First-principles data

## solid C9H27PSi3 (SMILES C[Si](C)(C)P([Si](C)(C)C)[Si](C)(C)C), molecular crystal, SG P21/c, 4 f.u./primitive cell
rev-vdW-DF2 results
remark: this method missed its lab check on differences between like compounds; melting and decomposition are ignored; this functional's sublimation energies depend on the pseudopotentials
log₁₀(P_sat/Pa) at 25 °C: -0.4
log₁₀(P_sat/Pa) at 75 °C: 1.9
log₁₀(P_sat/Pa) at 125 °C: 3.6
temperature at which the vapour pressure of the solid reaches 1 Torr: 354 K

## amorphous-phase InGaZnO₄, In atom (neighbours O at 2.12, 2.13, 2.16, 2.35 and 2.48 Å; H at 1.88 Å; nearest metal Ga at 3.08 Å; 1.88 Å from the defect) at interstitial H (charge -1; as H on metal; nearest metals In at 1.9 Å, Ga at 2.0 Å, Zn at 2.6 Å, Ga at 3.1 Å and Zn at 3.4 Å)
LAK on r2SCAN geometries results
remark: such values missed their lab check, which had only other elements; a learned potential made the glass; usually not the lowest form at this charge
¹¹⁵In nuclear quadrupole coupling constant (C_Q): -119 MHz
ηQ: 0.48

## a vacancy of O at the 180° domain wall on (100) in tetragonal PbTiO3, with a and b clamped to SrTiO3, charge +2, defect at (0.5, 0, 0.5) of the non-polar parent's cell, one defect per 65 Å² of wall
LDA on r2SCAN+rVV10 geometries results
remark: not checked against measurements; uncorrected for its images' field, which can attract the wall
defect–domain-wall binding energy (positive = attractive): 0.227 eV
absolute domain-to-domain energy difference of the defect: 0.003 eV

## ZnEt2 adsorbed on Ge(100)-(2×1), with one Cl on each dimer atom, coverage 0.78 per nm², reacted: split into ZnC2H5Cl (with Cl from the surface, unbound) and C2H5 (on Ge), 1 Zn-C bond opened
rev-vdW-DF2//r2SCAN+rVV10 results
remark: not checked against measurements; other products may be lower
E_ads for reactive adsorption from the gas phase (negative if exothermic): -1.49 eV

## the reaction Ni(acac)2(g) + 2 SiH2I2(g) → NiSi2(s) + 3 C2H2(g) + 4 CO(g) + 4 H2(g) + 4 HI(g), acac: acetylacetonate
RPBE//rev-vdW-DF2 results
remark: this method missed its lab check, putting depositions too far uphill
ΔE_elec of reaction: 13.12 eV
thermodynamic driving force as ΔG of reaction at 200 °C, each gas at 1 bar: 3.42 eV
thermodynamic driving force as ΔG of reaction at 300 °C, each gas at 1 bar: 1.72 eV
thermodynamic driving force as ΔG of reaction at 400 °C, each gas at 1 bar: 0.02 eV

## gaseous SiF3O, name: trifluorosiloxy radical
ωB97X-D3(BJ) results
ZPE correction: 0.325 eV
lowest harmonic vibrational frequency: 103 cm^-1
maximum harmonic vibrational wavenumber: 1025 cm^-1

## wurtzite BeO [P63mc], interstitial Mg
HSE06 results
remark: the guest may have taken a host atom's site
Mg–O nearest-neighbour bond length for charge 0: 1.88 angstrom

## H-passivated Si₀.₇₅Ge₀.₂₅(001)-(2×1) strained to the Si lattice constant (−1.0%), reaction H* + H* → H2(g) (recombinative desorption) at the two atoms of one dimer (Ge-H and Ge-H), slab model with a 2.36 nm² lateral cell
ωB97M-V//r2SCAN+rVV10 results
remark: not checked against measurements; one random arrangement of the alloy
reaction energy ΔEr to the isolated products: 1.65 eV
ΔEr to the adsorbed product state, prior to desorption: 1.56 eV
desorption energy of the gaseous product: 0.09 eV

## freestanding HfO₂ membrane with (001) faces and 6 cation layers, derived from the tetragonal P42/nmc polymorph, top and bottom surfaces each with 1 HCl added per 25 Å², Miller indices of the 3.6 × 3.6 × 5.2 Å cell
r2SCAN+rVV10 results
remark: not checked against measurements; the film left that phase as it relaxed, and what it became depends on the search; sensitive to the arrangement of H
relative change in interlayer spacing from the bulk value for cation layers 1 and 2 (layer 1 at the face with the higher vacuum level): 2.9 %
relative change in interlayer spacing from the bulk value for cation layers 2 and 3 (layer 1 at the face with the higher vacuum level): 2.7 %
relative change in interlayer spacing from the bulk value for cation layers 3 and 4 (layer 1 at the face with the higher vacuum level): 2.6 %
relative change in interlayer spacing from the bulk value for cation layers 4 and 5 (layer 1 at the face with the higher vacuum level): 2.6 %
relative change in interlayer spacing from the bulk value for cation layers 5 and 6 (layer 1 at the face with the higher vacuum level): 1.7 %

## 3C-SiC crystal (F-43m) with 3.0×10²¹ nitrogen atoms per cubic centimeter incorporated on 6.25% of its carbon sites, without spin-orbit coupling, periodic arrangement of neutral dopant atoms, undoped bulk r2SCAN cell dimensions
LAK on r2SCAN geometries results
remark: not checked against measurements; the Fermi level is uncertain
Fermi level position with respect to the conduction band edge (EF − Ec): 0.928 eV

## Al₂O₃(0001) (α phase, clean surface), surface Al atom (bonded to 3 O, and to N of the adsorbate; 0.3 Å above the adsorbate-free surface's top heavy atom) beside intact adsorbed NMe3, adsorbate coverage of 0.73 per nm²
PBEsol ΔSCF on r2SCAN+rVV10 geometries results
ΔBE(Al 2p3/2) vs. the substrate peak: -0.45 eV

## Mg-doped stepped Mo(321) (one substitutional dopant in the top plane)
BEEF-vdW on rescaled rev-vdW-DF2 geometries results
remark: the same calculation in rev-vdW-DF2 missed its lab check on pure metals
formation energy of substitutional Mg on the Mo site (referenced to the elemental solids): -0.74 eV
ΔE_seg (this site minus the equivalent site at 4.0 Å depth): -1.52 eV

## TiN [Fm-3m, #225], 1/6[-1-12](111) slip
r2SCAN results
magnitude of the slip vector: 1.728 angstrom

## amorphous In-Ga-Zn oxide (In:Ga:Zn = 2:3:1), O atom (bonded to 2 In and 1 Ga at 1.83 to 2.24 Å), defect-free, quenched sample 1
LAK on r2SCAN geometries results
remark: such values missed their lab check; a learned potential made the glass
¹⁷O quadrupolar coupling constant C_Q: 4.26 MHz

## Co(cyclo[C(CHCH3)CHCHCHCH])(EtCp) adsorbed on Al/Co-terminated CoAl(110)
r2SCAN+rVV10//rev-vdW-DF2 results
remark: the same calculation in rev-vdW-DF2 missed its lab check; the slab's lower magnetic state isn't used
formation energy w.r.t. Co(s) + CH₄(g) + H₂(g): 14.42 eV

## gas-phase dissociation Si(vinyl)F2 → Si(vinyl)F + F
CCSD(T)//ωB97X-D3(BJ) results
remark: not checked against measurements
0 K bond dissociation energy: 5.02 eV

## polar orthorhombic (Pca21) HfO2 with uncompensated vacancies on 3.12% of the O sites, (111) film at 0% biaxial strain, Hf32O62 cell, single domain, axis 1 the long one and 3 along the polarization as counted from fluorite
r2SCAN+rVV10 results
remark: not checked against measurements
effective piezoelectric coefficient d33,f of a clamped film along the film normal: -1.68 pm/V

## the gas-phase reaction V(O)Et3 → V(O)Et2 + Et
r2SCAN-D4//PBE0-D3(BJ) results
enthalpy of bond dissociation at 298 K: 200.4 kJ mol⁻¹

## gaseous WH2, name: tungsten dihydride
ωB97M-V//ωB97X-D3(BJ) results
remark: spin-contaminated
change in anion energy upon geometry optimization from the neutral structure: -0.19 eV

## zinc-blende AlAs [F-43m], interstitial H, charge -1, atom: As with 4 Al at 2.41 to 2.44 Å, 2.8 Å from the defect
r2SCAN ΔSCF results
remark: such values missed their lab check
As 3d BE shift vs. pristine crystal: -0.59 eV
initial-state As 3d binding-energy shift with respect to the pristine crystal: -0.57 eV
final-state term of the As 3d CLS (referenced to the defect-free bulk): -0.02 eV

## gas-phase electron–AsOI₂ collision process yielding the AsI₂⁺ fragment ion, a neutral O atom and 2 free electrons
PBE0-D3(BJ)//ωB97X-D3(BJ) results
remark: not checked against measurements
thermodynamic threshold energy at 0 K: 11.44 eV

## clean (110) facet of rutile-structured TiO₂, reaction Ti(CF3COO)* + CF3COOH(g) → Ti(CF3COO)2* + H* (on O) at a top Ti atom (originally bonded to 5 O), periodic surface cell, 1.15 nm² in area
r2SCAN+rVV10 results
remark: not checked against measurements; a state may be metastable; sensitive to the slab's thickness
ligand uptake energy (negative = exothermic): -1.07 eV

## Sc₂Au₂Sn [P4/mbm, #127], cell and coordinates from the r²SCAN meta-GGA
PBEsol + Boltzmann transport with a constant mean free path results
remark: the same calculation in r2SCAN missed its lab check; so anisotropic that a polycrystal's value can lie far from the mean
apparent Hall density at T = 295 K based on the magnitude of the average RH: 5.77 ×10²² cm⁻³
Hall mobility per nm of mean free path at 295 K: 0.591 cm² V⁻¹ s⁻¹

## methylated a-SiO₂ (SiOCH model) with 2.8 Si-CH₃ and 1.4 OH per nm², reaction [C2H3O2]* + Ta(NMe2)5 → NMe2* + [C2H3O2]Ta(NMe2)4 (Ta(NMe2)5 = pentakis(dimethylamido)tantalum) at a full inhibitor layer of acetic acid (bound by AcOH + OH* → C2H3O2* + H2O; 0.7 per nm²), 10 Pa gas pressure, 1.45 nm² cell
transition-state theory on rev-vdW-DF2//r2SCAN+rVV10 results
remark: not checked against measurements; one patch of a glass that a learned potential made; the slab may have a lower form; with estimated vibrations
log10(k/s⁻¹) from the adsorbed state at 250 °C: -6.5

## elementary step WOBr* + * → WO* + Br* on W(110)
harmonic transition-state theory on r2SCAN+rVV10//rev-vdW-DF2 results
remark: the same calculation in rev-vdW-DF2 missed its lab check on barriers
base-10 logarithm of the forward reaction rate constant in s⁻¹ at 200 °C: 6.3
base-10 logarithm of the forward reaction rate constant in s⁻¹ at 300 °C: 7.4
base-10 logarithm of the forward reaction rate constant in s⁻¹ at 400 °C: 8.2
log10 of the reverse rate coefficient in s⁻¹ per surface site at 300 °C, for unit coverages of the reacting species: 11.6

## otherwise clean InP(001)-2×4 with mixed dimers, reaction AsH3(g) + Cl* → AsH2* + HCl(g) (exchange with a surface group; the molecule's H atom bonds to the surface group's Cl atom, and the rest of the molecule stays on the surface) at a surface In atom, a neighbouring P bears H, 2.77 nm² cell
RPBE//r2SCAN+rVV10 results
remark: not checked against measurements; the barrier may be largely the molecule's release from another site
Ea from the adsorbed state: 0.89 eV
apparent activation energy (TS relative to the separated reactants): 0.91 eV
backward barrier from the adsorbed products: 0.02 eV
overall barrier height, largest energy difference between any state and a later, higher one, counting desorption: 0.97 eV

## H_i near the interfaces of the ZrO₂/SiO₂/Si(001) stack, 6.5 Å into the Si from interface 1, the upper (001) face of Si against SiO2, bonded to 2 Si at charge +1, bonded to 1 Si at charge -1, Fermi level at the VBM of Si, against H2 molecules
HSE06 results
remark: one site in one model; its depth differs with its charge; not checked against measurements
formation energy, charge state +1: 0.82 eV

## Pca2_1 Hf₀.₅Zr₀.₅O₂ (011) slab in vacuum (8 cation layers), P ∥ c, alternating Hf/Zr planes, 3 H₂O(ads) per face and 1 H⁺ moved (P+ face → P− face) per 37 Å²
r2SCAN+rVV10 results
remark: not checked against measurements
specific surface energy (mean of both faces, relative to the crystal and free H2O at 0 K): -0.1 J/m²
energy above the monoclinic bulk (space group P21/c), with H₂O referenced to the free molecule at 0 K: 17.5 meV per cation
bulk energy difference ΔE, parent phase minus monoclinic (P21/c) phase: 38.7 meV per cation

## Ir atom dissolved interstitially in amorphous SiO₂, 0 charge state, average over supercells
PBEsol on r2SCAN geometries results
remark: not checked against measurements; a learned potential made the glass
migration barrier over 10 Å from the lowest-energy site: 2.03 eV

## gaseous Se(iPr)Cl, name: chloro(isopropyl)selenium
ωB97M-V//ωB97X-D3(BJ) results
Se 4p character of the excess-electron orbital in the relaxed anion: 66 %
Cl 3p character of the excess-electron orbital in the relaxed anion: 29 %
root-mean-square radius of the excess electron's orbital at the optimized anion geometry: 2.0 angstrom

## zinc-blende BP [F-43m, #216], point defect Al_B, N_defect = 1E+20 cm-3, zero defect charge
r2SCAN + T-matrix and Boltzmann transport results
remark: this method missed its lab check
mean phonon-defect scattering rate at 1.5 THz (mass perturbation only): 0.0096 ns⁻¹
mean phonon-defect scattering rate at 2 THz (mass perturbation only): 0.031 ns⁻¹
mean phonon-defect scattering rate at 3 THz (mass perturbation only): 0.18 ns⁻¹
mean phonon-defect scattering rate at 4 THz (mass perturbation only): 0.68 ns⁻¹
mean phonon-defect scattering rate at 6 THz (mass perturbation only): 7.1 ns⁻¹
mean phonon-defect scattering rate at 8 THz (mass perturbation only): 24 ns⁻¹

## reaction Sc(Me-amd)(Cp)* → Sc(Me-amd)* + (Cp)* on Al/Sc-terminated Al3Sc(111), Me-amd: N,N'-dimethylacetamidinate
optB88-vdW//rev-vdW-DF2 results
remark: the same calculation in rev-vdW-DF2 missed its lab check; DFT didn't follow the whole path
activation barrier relative to the adsorbed reactant: 1.50 eV